Simulation summary

Crystal; Symmetry; Method; Volume [A^3/atom]
Ca₂MgSn; No. 225; DFT (r2SCAN); 28